With ωB97X-D3(BJ), we obtain for gaseous Hf(OMe)4(OH2)⁻ (doublet, anion of: aquatetramethoxohafnium) (remark: more diffuse functions might bind the anion more; the ion is at best metastable) a shortest Hf-O distance (center to ligand) of 1.946 Å, a longest Hf-O distance (center to ligand) of 2.326 Å, a smallest O-Hf-O angle of 77 degrees and a largest O-Hf-O angle of 169 degrees. With ωB97X-D3(BJ), we obtain for gaseous Hf(OEt)4⁺ (doublet, cation of: tetraethoxohafnium) a shortest Hf-O distance (center to ligand) of 1.887 Å, a longest Hf-O distance (center to ligand) of 2.208 Å, a smallest O-Hf-O angle of 104 degrees and a largest O-Hf-O angle of 113 degrees.